Calculated properties

When an In atom (bonded to 4 O; 3.59 Å from the defect) at an O vacancy holding one H (charge -1; as H on metal; the missing O was bonded to 2 In, 1 Ga and 1 Zn; nearest metals Zn at 1.8 Å, Ga at 1.9 Å, In at 2.0 Å, In at 2.6 Å and In at 3.8 Å) in underdense amorphous InGaZnO$_{4}$ of density 5.24 g/cm³ is calculated with LAK on r2SCAN geometries (remark: such values missed their lab check, which had only other elements; a learned potential made the glass; it may ionize in a larger cell; metals trap two of the electrons, and in HSE06 such forms are almost never as stable as charge +1), the indium-115 quadrupolar coupling C_Q is 275 MHz.